Simulation summary

DFT-r2SCAN run on Ti2Pt2GeSi in Pmn21 finished: computed band gap = 0.00 eV
LAK run on SnPbSSe, two-dimensional (2D) nanosheet finished: computed band gap = 1.23 eV
HSE06@PBE run on tetragonal Sr2GaTaO6 (strontium gallium tantalate) in I4/m, No. 87, under biaxial strain of -1% in the (001) plane finished: computed band gap = 5.96 eV
DFT (LDA) run on hexagonal SrNi2Ag3 in P6/mmm, No. 191, under biaxial strain of -0.5% in the (0001) plane finished: computed band gap = 0.00 eV
DFT-HSE06 run on TaNbO5 in Immm, at 1.5 GPa finished: computed band gap = 3.20 eV
HSE06@PBE run on Mg2GeSiN4 in Pc, +3.6% uniaxial strain along [100] finished: computed band gap = 4.68 eV
DFT-r2SCAN run on orthorhombic Ti2CN in Pmm2, No. 25, ε_[010] = -0.8%, uniaxial finished: computed band gap = 0.00 eV
GW (G₀W₀@PBE) run on orthorhombic WMoO6 in Amm2, No. 38 finished: computed band gap = 2.50 eV